HSE06 (relaxed in HSE06) gives O at an interstitial site in amorphous Ga-Zn oxide (Ga:Zn = 1:1 at. ratio) (mean over sites, Fermi level at the conduction band minimum, against ½O2) (remark: a learned potential made the glass; not checked against measurements, and a related check on crystals missed) an E_form, charge state 0 of 1.00 eV, an E_form, charge state -1 of -0.11 eV and an E_form, charge state -2 of -1.89 eV. r²SCAN+rVV10 predicts that a W vacancy near the interface of h-BN on monolayer WSe2 (3.2 Å into the monolayer WSe2 from interface 2, at a site bonded to 6 Se, Fermi level at the VBM of monolayer WSe2, against bcc W) (remark: one site in one model; includes a wider rearrangement of the stack; the carrier is trapped on other atoms nearby; not converged with the cell's size; not checked against measurements) has an E_form(q = -1) of 6.02 eV, an E_form(q = -2) of 7.10 eV and an E_form(q = -3) of 8.82 eV. RPBE//rev-vdW-DF2 gives SiCl3 adsorbed on Si-terminated Mo3Si(110) precovered with 8.9 O per nm² (1.35 nm² cell) (remark: the same calculation in rev-vdW-DF2 missed its lab check on clean surfaces; the layer has a lower arrangement that the search missed) a formation energy E_f with respect to gaseous HCl, SiH4 and H2 of -1.71 eV. DD-PBE0 gives O at an interstitial site in amorphous In-Ga oxide (In:Ga = 1:5 at. ratio) (at a site where it rests at charge 0 as a peroxide ion, with O bonded to Ga at 1.86 Å, Ga at 2.35 Å, and O bonded to Ga at 2.04 Å, Ga at 2.19 Å, In at 2.32 Å, Fermi level at the conduction band minimum, against ½O2) (remark: a learned potential made the glass; not checked against measurements, and a related check on crystals missed; one site in one model; includes a lasting rearrangement of the glass) an E_form, charge state 0 of 0.85 eV and an E_form, charge state -2 of -2.91 eV.